DFT results

Task: estimate the SevenNet-l3i5 (machine-learned potential) result for the Ta_Ti defect in A15 AuTi3 (site fraction 1/24).
Answer: energy of substitution 0.49 eV

Task: estimate the DFT-HSE06 result for the Mn_Co defect (site 1 of 2) in CoLiSO4F (P-1) (site fraction 1/4).
Answer: energy of substitution -1.01 eV

Task: estimate the DFT-r2SCAN result for the Cd_Ag defect in Al2AgLiSe4 (I-42m) (site fraction 1/5).
Answer: energy of substitution 0.97 eV

Q: What does TPSS give for the Mo_W defect in WTaS2Se2 (P3m1) (site fraction 1/4) (remark: doubtful: it includes the strain energy of another functional's geometry)?
A: The energy of substitution is -0.33 eV.

Q: What does DFT-r2SCAN give for the Al_Nb defect in niobium monosulfide (NbS) (P3m1) (site fraction 1/18)?
A: The energy of substitution is 1.75 eV.

Q: What does DFT-PBEsol give for the Pb_In defect (14-fold site) in In2Cu2Pd2TiZr (P-4m2) (site fraction 1/8)?
A: The energy of substitution is 0.67 eV.

Q: What does r2SCAN+rVV10 give for the Cl_O defect (4-fold site) in Cu3NiO6 (Cmmm) (site fraction 1/18) (remark: doubtful: it includes the strain energy of another functional's geometry)?
A: The energy of substitution is 1.03 eV.

Q: What does DFT-HSE06 give for Al substituting for Ga (site 3 of 3) in a sheet of InGa3Se4 (1 in 12) (remark: doubtful: it includes the strain energy of another functional's geometry)?
A: The energy of substitution is -0.40 eV.